Simulation summary

Calculations on the Bi₂Sn₂Ni₃ (001) surface [C2/m] (10.4 Å thick layer) with DFT-LDA yield an average DOS within approximately ±0.2 eV of the Fermi level of 0.560 states/eV per atom.